Simulation summary

At the r²SCAN level, YFeCo3B (space group P6/mmm) shows an E$_{f}$ of -0.3 eV/atom.
According to r²SCAN, orthorhombic Rh$_{2}$Ru (space group Amm2, #38) has an E$_{f}$ of 0.0 eV/atom.
According to HSE06+D3, hexagonal MoW$_{17}$Se$_{36}$ (space group P-6m2, #187) has an E$_{f}$ of -0.6 eV/atom.
At the r²SCAN level, tetragonal Ga$_{2}$NiCo (space group P4/mmm, #123) shows an E$_{f}$ of -0.3 eV/atom.
At the HSE level, monoclinic GaZn$_{2}$CuS$_{4}$ (space group Cm, #8) shows an E$_{f}$ of -0.8 eV/atom.
At the HSE level, cubic ordered Cd$_{0.75}$Zn$_{0.25}$Se (space group P-43m, #215) shows an E$_{f}$ of -0.8 eV/atom.
At the GGA-PBEsol level, MgAuZn2 (space group P63mc) shows an E$_{f}$ of -0.3 eV/atom.
At the r²SCAN level, SrIr6Si4 (space group P-6m2) shows an E$_{f}$ of -0.8 eV/atom.